{"formula": "V₂N", "sg": "P-31m", "case": "Zn dopant on a N site (Zn_N), energetically preferred site among the inequivalent ones", "xc": "r2SCAN", "remark": "not checked against measurements", "defect formation energy of dissolved Zn, chemical potentials set by bulk Zn and N₂ [eV]": 7.07}